Calculated properties

According to WC, HfAu2 in I4/mmm has a lowest optical phonon at the zone centre (negative if imaginary) of 106.9 cm⁻¹.

At the GGA-PBEsol level, Zn4S2SeTe in P3m1 shows a lowest optical phonon at the zone centre (negative if imaginary) of 39.97 cm⁻¹.

At the GGA-PBEsol level, TiTaMn4 in P-3m1 shows a lowest optical phonon at the zone centre (negative if imaginary) of 97.81 cm⁻¹.

According to HISS, Pd₃In₂Sn₃ in R3̄m, no. 166 has a lowest optical phonon at the zone centre (negative if imaginary) of -76.15 cm⁻¹.